{"formula": "InAlO₃", "case": "2D form, constrained to the GaAlO₃ lattice", "xc": "DFT-PBEsol", "remark": "doubtful", "ionization potential (IP) [eV]": 8.49}